Simulation summary

Compound	Symmetry	Case	Method	Remark	Result
rhombohedral Re3Sc2Ta(10-11) surface	R-3m	-	r2SCAN	-	surface energy 2.77 J/m2
BaIrGe3	Cmcm	-	r2SCAN	-	formation energy -0.57 eV/atom
orthorhombic B2GaMoW	Pmmn	-	r2SCAN	-	formation energy -0.34 eV/atom
orthorhombic Ca2Cu2Ga(110) surface	Immm	-	PBEsol	-	work function 2.65 eV
monoclinic CuGa3O6	Cm	-	r2SCAN+U	-	volume 10.4 Å³/atom
triclinic Cd3CuGdHg7Se8Te4	P1	-	HSE06	-	calculated band gap 0.73 eV
tetragonal SeZr2	P4/nmm	-	r2SCAN+rVV10	the magnetic order is undecided	net magnetic moment 0.13 μB/atom
tetragonal PbTiO3	P4mm	-	HSE06	-	calculated band gap 3.06 eV
monoclinic AsLaO3(110) surface	P2_1/m	-	band alignment in G0W0 (on r2SCAN's bands)	-	ionisation energy by G0W0 at the most stable face 6.75 eV; electron affinity by G0W0 at the most stable face 2.02 eV
tetragonal MgPt2Sn3	P-4m2	-	r2SCAN	-	shear modulus 38 GPa; Young's modulus 101 GPa
orthorhombic CuGdMg14Se16	Fmm2	element: Cu	a learned potential, harmonic, on a structure that the potential relaxed and DFT didn't	-	lowest optical phonon at Γ (negative if imaginary) by a learned potential -22 cm⁻¹; highest phonon at Γ without the LO shift by a learned potential 281 cm⁻¹; lowest phonon among the waves that double the cell (negative if imaginary) by a learned potential -22 cm⁻¹; most imaginary phonon (negative, or 0 if there is none) by a learned potential -22 cm⁻¹; top of the phonon spectrum by a learned potential 333 cm⁻¹
trigonal FGaHP	P-3m1	-	r2SCAN+rVV10	-	shear modulus 15 GPa; Young's modulus 37 GPa
MgFe2Ir2	P4/nmm	-	r2SCAN	-	formation energy -0.21 eV/atom
tetragonal BCu15Sb4Se20	I-4	-	r2SCAN	-	formation energy -0.23 eV/atom
rhombohedral As5Au2CsGe2La8Te2	R3m	-	r2SCAN+rVV10	-	formation energy -1.55 eV/atom
orthorhombic Cu6Ga3S4Sc2Si25Zr17	Amm2	-	r2SCAN	-	formation energy -0.80 eV/atom